Computed values

Ta2WMoO11 (R3m, no. 160), 2D form, 1 ML by TPSS (remark: doubtful) => E_vac − E_CBM 5.95 eV
MgPbSe2(11-20) (R3m, no. 160), 6.0 Å thick layer by mBEEF => VBM depth below vacuum 5.37 eV